First-principles data

Task: estimate the DFT-LDA result for Cs2K2Mg4SbAs3 in I4mm.
Answer: cell volume per atom 28.7 Å³ per atom

Q: What does PET-OMat-S (machine-learned potential) give for Al₄NP₃ in Cm?
A: The cell volume per atom is 17.8 Å³ per atom.